Calculated properties

According to RPBE on rescaled r2SCAN geometries, a free-standing 3.21 nm thick (001) film of Al3Ti (I4/mmm) (D0₂₂ structure, 15 atomic layers, Al-terminated on both faces, 300 K, current along [110]) (remark: not checked against measurements) has a ballistic conductance per width of 15.7 G₀/nm, a ballistic conductance per cross-sectional area of 0.375 ×10¹⁵ S/m², a ratio to the bulk's ballistic conductance per area of 0.784 and a ratio to the bulk's conductivity (at the same constant relaxation time) of 0.608.

At the PBEsol + non-self-consistent spin-orbit coupling on rescaled r2SCAN geometries level, a free-standing 1.67 nm thick (100) film of PtAl2 (Fm-3m) (conduction along [001] at 300 K, 11 layers of atoms, each face ending in aluminum) (remark: not checked against measurements) shows a ballistic conductance per width of 14.7 G₀/nm, a ballistic conductance per cross-sectional area of 0.683 ×10¹⁵ S/m², a ratio to the bulk's ballistic conductance per area of 0.786 and a ratio to the bulk's conductivity (at the same constant relaxation time) of 0.657.

At the PBEsol on rescaled r2SCAN geometries level, a free-standing 0.98 nm thick (100) film of Nb3Al (Pm-3n) (7-layer slab, Al/Nb-terminated on both sides, transport along the lower-conductivity in-plane <100> direction at 300 K) (remark: not checked against measurements; functionals differ widely on its moments) shows a ballistic conductance per width (Fermi level shifted by -0.2 eV) of 5.57 G₀/nm, a ballistic conductance per width (Fermi level shifted by -0.1 eV) of 6.05 G₀/nm, a ballistic conductance per width (Fermi level shifted by +0.1 eV) of 4.93 G₀/nm and a ballistic conductance per width (Fermi level shifted by +0.2 eV) of 5.02 G₀/nm.

According to RPBE on rescaled r2SCAN geometries, a free-standing 0.65 nm thick (11-20) film of MoP (P-6m2) (thickness: 4 atomic layers, top-side adsorbate: ordered N at 5.6 atoms/nm², temperature: 300 K, transport direction: [0001]) (remark: not checked against measurements; functionals differ widely on its moments) has a ballistic conductance per width of 5.34 G₀/nm, a ballistic conductance per cross-sectional area of 0.636 ×10¹⁵ S/m², a ratio to the bulk's ballistic conductance per area of 0.863, a ratio to the bulk's conductivity (at the same constant relaxation time) of 0.310, a share of the ballistic conductance in the majority spin channel of 44 % and a ratio to the clean film's ballistic conductance (along the same crystal direction) of 0.987.

At the GGA-PBEsol level, a free-standing 0.79 nm thick (0001) film of Co (P6_3/mmc) (thickness: 4 atomic layers, top-side adsorbate: ordered F at 9.6 atoms/nm², temperature: 300 K, transport direction: [1-100]) (remark: not checked against measurements; a lower magnetic state may have been missed) shows a ballistic conductance per width of 11.1 G₀/nm, a ballistic conductance per cross-sectional area of 1.08 ×10¹⁵ S/m², a ratio to the bulk's ballistic conductance per area of 0.997, a ratio to the bulk's conductivity (at the same constant relaxation time) of 0.957, a share of the ballistic conductance in the majority spin channel of 41 % and a ratio to the clean film's ballistic conductance (along the same crystal direction) of 0.900.

At the RPBE on rescaled r2SCAN geometries level, a free-standing 0.92 nm thick (100) film of Mo3Si (Pm-3n) (7-layer slab, Mo/Si-terminated on both sides, transport along the lower-conductivity in-plane <100> direction at 300 K) (remark: not checked against measurements) shows a ballistic conductance per width (Fermi level shifted by -0.2 eV) of 7.14 G₀/nm, a ballistic conductance per width (Fermi level shifted by -0.1 eV) of 8.06 G₀/nm, a ballistic conductance per width (Fermi level shifted by +0.1 eV) of 8.54 G₀/nm and a ballistic conductance per width (Fermi level shifted by +0.2 eV) of 8.16 G₀/nm.

According to r²SCAN, a free-standing 0.8 nm thick (010) film of Ru2Si (Pnma) (conduction along [001] at 300 K, 4 atomic planes thick) (remark: not checked against measurements) has a ballistic conductance per width of 2.74 G₀/nm, a ballistic conductance per cross-sectional area of 0.265 ×10¹⁵ S/m², a ratio to the bulk's ballistic conductance per area of 0.489 and a ratio to the bulk's conductivity (at the same constant relaxation time) of 0.326.

At the r²SCAN level, a free-standing 0.78 nm thick (110) film of TaN (Fm-3m) (conduction along [1-10] at 300 K, 5 atomic planes thick) (remark: not checked against measurements; magnetic here, unlike the bulk, perhaps spuriously) shows a ballistic conductance per width of 6.20 G₀/nm, a ballistic conductance per cross-sectional area of 0.618 ×10¹⁵ S/m², a ratio to the bulk's ballistic conductance per area of 0.375, a ratio to the bulk's conductivity (at the same constant relaxation time) of 0.181 and a share of the ballistic conductance in the majority spin channel of 47 %.

At the RPBE on rescaled r2SCAN geometries level, a free-standing 1.18 nm thick (111) film of Mo (Im-3m) (thickness: 13 atomic layers, top-side adsorbate: ordered N at 5.8 atoms/nm², temperature: 300 K, transport direction: [10-1]) (remark: not checked against measurements) shows a ballistic conductance per width of 6.51 G₀/nm, a ballistic conductance per cross-sectional area of 0.424 ×10¹⁵ S/m², a ratio to the bulk's ballistic conductance per area of 0.363, a ratio to the bulk's conductivity (at the same constant relaxation time) of 0.103 and a ratio to the clean film's ballistic conductance (along the same crystal direction) of 0.839.

At the RPBE on rescaled r2SCAN geometries level, a free-standing 1.06 nm thick (01-12) film of Pt2Al3 (P-3m1) (conduction along [2-1-10] at 300 K, 15 atomic planes thick) (remark: not checked against measurements) shows a ballistic conductance per width of 6.63 G₀/nm, a ballistic conductance per cross-sectional area of 0.480 ×10¹⁵ S/m², a ratio to the bulk's ballistic conductance per area of 1.01 and a ratio to the bulk's conductivity (at the same constant relaxation time) of 0.757.

According to r²SCAN, a free-standing 1.14 nm thick (110) film of WSi2 (I4/mmm) (thickness: 5 atomic layers, top-side adsorbate: ordered N at 5.6 atoms/nm², temperature: 300 K, transport direction: [1-10]) (remark: not checked against measurements) has a ballistic conductance per width (Fermi level shifted by -0.2 eV) of 5.67 G₀/nm, a ballistic conductance per width (Fermi level shifted by -0.1 eV) of 5.62 G₀/nm, a ballistic conductance per width (Fermi level shifted by +0.1 eV) of 6.10 G₀/nm and a ballistic conductance per width (Fermi level shifted by +0.2 eV) of 5.19 G₀/nm.

At the RPBE on rescaled r2SCAN geometries level, a free-standing 0.98 nm thick (0001) film of Ta2N (P-3m1) ([11-20] transport at 300 K, 6 atomic layers, two Ta-terminated surfaces with an as-cut outer Ta–N interlayer distance of 1.26 Å) (remark: not checked against measurements) shows a ballistic conductance per width (Fermi level shifted by -0.2 eV) of 10.6 G₀/nm, a ballistic conductance per width (Fermi level shifted by -0.1 eV) of 8.22 G₀/nm, a ballistic conductance per width (Fermi level shifted by +0.1 eV) of 7.80 G₀/nm and a ballistic conductance per width (Fermi level shifted by +0.2 eV) of 7.85 G₀/nm.

At the PBEsol on rescaled r2SCAN geometries level, a free-standing 4.28 nm thick (010) film of TiSi2 (Cmcm) ([001] transport at 300 K, 31 atomic layers, two Si-terminated surfaces with an as-cut outer Si–Ti interlayer distance of 1.99 Å) (remark: not checked against measurements) shows a ballistic conductance per width of 22.7 G₀/nm, a ballistic conductance per cross-sectional area of 0.413 ×10¹⁵ S/m², a ratio to the bulk's ballistic conductance per area of 1.08 and a ratio to the bulk's conductivity (at the same constant relaxation time) of 0.938.

According to r²SCAN, a free-standing 1.13 nm thick (10-11) film of TaSi2 (P6_222) (29 atomic planes thick, silicon outermost on each side, initially 0.67 Å from the silicon plane beneath, conduction along [1-210] at 300 K) (remark: not checked against measurements) has a ballistic conductance per width (Fermi level shifted by -0.2 eV) of 4.59 G₀/nm, a ballistic conductance per width (Fermi level shifted by -0.1 eV) of 3.78 G₀/nm, a ballistic conductance per width (Fermi level shifted by +0.1 eV) of 3.13 G₀/nm and a ballistic conductance per width (Fermi level shifted by +0.2 eV) of 2.11 G₀/nm.

According to PBEsol on rescaled r2SCAN geometries, a free-standing 1.11 nm thick (110) film of TaC (Fm-3m) (7 atomic layers, 300 K, current along [001]) (remark: not checked against measurements) has a ballistic conductance per width of 10.4 G₀/nm, a ballistic conductance per cross-sectional area of 0.736 ×10¹⁵ S/m², a ratio to the bulk's ballistic conductance per area of 0.774 and a ratio to the bulk's conductivity (at the same constant relaxation time) of 0.466.

According to PBEsol on rescaled r2SCAN geometries, a free-standing 1.19 nm thick (111) film of Au (Fm-3m) (thickness: 5 atomic layers, top-side adsorbate: ordered Cl at 6.8 atoms/nm², temperature: 300 K, transport direction: [1-21]) (remark: not checked against measurements; the adsorbed atoms are so close that they probably repel and overlap) has a ballistic conductance per width of 11.9 G₀/nm, a ballistic conductance per cross-sectional area of 0.781 ×10¹⁵ S/m², a ratio to the bulk's ballistic conductance per area of 0.884, a ratio to the bulk's conductivity (at the same constant relaxation time) of 0.678 and a ratio to the clean film's ballistic conductance (along the same crystal direction) of 0.905.

At the RPBE on rescaled r2SCAN geometries level, a free-standing 1.78 nm thick (110) film of ZrN (Fm-3m) (11 atomic layers, 300 K, current along [001]) (remark: not checked against measurements) shows a ballistic conductance per width of 19.5 G₀/nm, a ballistic conductance per cross-sectional area of 0.843 ×10¹⁵ S/m², a ratio to the bulk's ballistic conductance per area of 0.819, a ratio to the bulk's conductivity (at the same constant relaxation time) of 0.664 and a share of the ballistic conductance in the majority spin channel of 50 %.

At the r²SCAN level, a free-standing 1.21 nm thick (110) film of Rh (Fm-3m) (thickness: 9 atomic layers, top-side adsorbate: ordered F at 9.8 atoms/nm², temperature: 300 K, transport direction: [1-10]) (remark: not checked against measurements; magnetic here, unlike the bulk, perhaps spuriously; functionals differ widely on its moments) shows a ballistic conductance per width (Fermi level shifted by -0.2 eV) of 23.2 G₀/nm, a ballistic conductance per width (Fermi level shifted by -0.1 eV) of 22.2 G₀/nm, a ballistic conductance per width (Fermi level shifted by +0.1 eV) of 23.5 G₀/nm and a ballistic conductance per width (Fermi level shifted by +0.2 eV) of 23.4 G₀/nm.

At the r2SCAN on rescaled PBEsol geometries level, a free-standing 0.68 nm thick (111) film of Pt (Fm-3m) (thickness: 3 atomic layers, top-side adsorbate: ordered F at 7.5 atoms/nm², temperature: 300 K, transport direction: [10-1]) (remark: not checked against measurements) shows a ballistic conductance per width of 13.0 G₀/nm, a ballistic conductance per cross-sectional area of 1.47 ×10¹⁵ S/m², a ratio to the bulk's ballistic conductance per area of 0.725, a ratio to the bulk's conductivity (at the same constant relaxation time) of 0.604 and a ratio to the clean film's ballistic conductance (along the same crystal direction) of 0.818.

At the r²SCAN level, a free-standing 0.82 nm thick (11-20) film of Cu2Al3 (P-3m1) (conduction along [0001] at 300 K, 4 atomic planes thick) (remark: not checked against measurements) shows a ballistic conductance per width (Fermi level shifted by -0.2 eV) of 5.71 G₀/nm, a ballistic conductance per width (Fermi level shifted by -0.1 eV) of 4.91 G₀/nm, a ballistic conductance per width (Fermi level shifted by +0.1 eV) of 6.07 G₀/nm and a ballistic conductance per width (Fermi level shifted by +0.2 eV) of 6.00 G₀/nm.

According to RPBE on rescaled r2SCAN geometries, a free-standing 1.91 nm thick (110) film of ZrSi2 (Cmcm) (32 atomic planes thick, silicon outermost on each side, initially 0.37 Å from the silicon plane beneath, conduction along [1-10] at 300 K) (remark: not checked against measurements) has a ballistic conductance per width (Fermi level shifted by -0.2 eV) of 3.25 G₀/nm, a ballistic conductance per width (Fermi level shifted by -0.1 eV) of 4.05 G₀/nm, a ballistic conductance per width (Fermi level shifted by +0.1 eV) of 3.31 G₀/nm and a ballistic conductance per width (Fermi level shifted by +0.2 eV) of 3.74 G₀/nm.

According to PBEsol + non-self-consistent spin-orbit coupling on rescaled r2SCAN geometries, a free-standing 0.77 nm thick (0001) film of Al3Ir (P6_3/mmc) (6 atomic layers, Al termination top and bottom, bulk-truncated d12 = 1.32 Å to the mixed Al/Ir layer, 300 K, I ∥ [11-20]) (remark: not checked against measurements; run without spin, though it may be magnetic) has a ballistic conductance per width (Fermi level shifted by -0.2 eV) of 3.71 G₀/nm, a ballistic conductance per width (Fermi level shifted by -0.1 eV) of 4.65 G₀/nm, a ballistic conductance per width (Fermi level shifted by +0.1 eV) of 7.19 G₀/nm and a ballistic conductance per width (Fermi level shifted by +0.2 eV) of 6.53 G₀/nm.

At the PBEsol on rescaled r2SCAN geometries level, a free-standing 1.22 nm thick (112) film of Pt2Si (I4/mmm) (6 atomic layers, 300 K, current along [11-1]) (remark: not checked against measurements) shows a ballistic conductance per width (Fermi level shifted by -0.2 eV) of 9.34 G₀/nm, a ballistic conductance per width (Fermi level shifted by -0.1 eV) of 9.08 G₀/nm, a ballistic conductance per width (Fermi level shifted by +0.1 eV) of 8.23 G₀/nm and a ballistic conductance per width (Fermi level shifted by +0.2 eV) of 10.2 G₀/nm.

According to r²SCAN, a free-standing 0.57 nm thick (001) film of TaP (I4_1md) (asymmetric slab of 4 atomic layers, ordered F adlayer (9 atoms/nm²) on the Ta-terminated top surface, 300 K, transport along the higher-conductivity in-plane <100> direction) (remark: not checked against measurements) has a ballistic conductance per width of 5.77 G₀/nm, a ballistic conductance per cross-sectional area of 0.785 ×10¹⁵ S/m², a ratio to the bulk's ballistic conductance per area of 15.4 and a ratio to the bulk's conductivity (at the same constant relaxation time) of 13.0.